Calculated properties

## SiC (silicon carbide) [P4_2/mnm, #136], uniaxial strain ∥ [100]: -1%
GFN1-xTB (tight binding) results
E_strained − E_unstrained: 1.117 meV atom⁻¹
σ (uniaxial, tension positive): -3.005 GPa

## KLiPdCl6 [P312, #149], ε_biax = -1.6% in the (11-20) plane
r2SCAN results
E_strained − E_unstrained: 1.056 meV atom⁻¹
average in-plane stress (tensile positive): -0.395 GPa

## Cs2RbRhCl6 [Fm-3m, #225], strained +4.5% in shear between [110] and [001]
PET-OMAD-S+D3(BJ) (machine-learned potential) results
E_strained − E_unstrained: 0.740 meV atom⁻¹
shear component of the stress tensor: 0.203 GPa

## Ga2BAs3 [I-4m2], +3% biaxial strain in the (001) plane
MS-PBEl results
E_strained − E_unstrained: 16.44 meV atom⁻¹
average in-plane stress (tensile positive): 4.157 GPa

## half-Heusler TiIrAs, ε_biax = -1% in the (001) plane
PBEsol results
E_strained − E_unstrained: 2.319 meV atom⁻¹
average in-plane stress (tensile positive): -2.154 GPa

## zinc-blende SiGe, (111)-plane biaxial strain: +1.5%, cell clamped out of plane
GFN1-xTB (tight binding) results
E_strained − E_unstrained: 5.666 meV atom⁻¹
average in-plane stress (tensile positive): 2.506 GPa

## M'-yttrium tantalate [P2/c, #13], ε_biax = -1% in the (010) plane
r2SCAN+SOC results
E_strained − E_unstrained: 2.828 meV atom⁻¹
average in-plane stress (tensile positive): -3.738 GPa

## YWN3 [R3c, #161], under uniaxial strain of -3% in the [11-20] direction, other dimensions fixed
PBEsol results
E_strained − E_unstrained: 13.76 meV atom⁻¹
σ (uniaxial, tension positive): -12.52 GPa

## Hf2TiMnAl3 [P6mm, #183], uniaxial strain ∥ [11-20]: -1%
MACE-MPA-0 (machine-learned potential) results
E_strained − E_unstrained: 0.813 meV atom⁻¹
σ (uniaxial, tension positive): -1.537 GPa

## CoAsS [Pmn21], +2.4% shear strain between [010] and [001]
CHGNet 0.3.0 (machine-learned potential) results
E_strained − E_unstrained: 0.949 meV atom⁻¹
shear component of the stress tensor: 0.804 GPa

## Ga4PAsSb2 [Pmm2, #25], uniaxial strain ∥ [010]: -1.5%
vdW-DF3-opt2 results
E_strained − E_unstrained: 1.520 meV atom⁻¹
σ (uniaxial, tension positive): -1.079 GPa

## HgZn3SeTe3 [Pmm2, #25], strained +2.25% in shear between [100] and [010]
r2SCAN results
E_strained − E_unstrained: 0.639 meV atom⁻¹
shear component of the stress tensor: 0.319 GPa

## BaSrCa2Sb2O [I4mm, #107], ε_biax = -1.2% in the (001) plane
SevenNet-0 (machine-learned potential) results
E_strained − E_unstrained: 1.719 meV atom⁻¹
average in-plane stress (tensile positive): -0.772 GPa

## InSbSe3 [Cmc2_1, #36], uniaxial strain ∥ [100]: +1.5%
MACE-MPA-0+D3(BJ) (machine-learned potential) results
E_strained − E_unstrained: 0.925 meV atom⁻¹
σ (uniaxial, tension positive): 0.731 GPa

## MgZrN2 [R-3m, #166], (0001)-plane biaxial strain: +2%, cell clamped out of plane
PBEsol results
E_strained − E_unstrained: 14.08 meV atom⁻¹
average in-plane stress (tensile positive): 9.835 GPa

## Ir2SnPb3 [Pn-3m, #224], strained +4.5% in shear between [001] and [110]
r2SCAN results
remark: doubtful
E_strained − E_unstrained: 1.752 meV atom⁻¹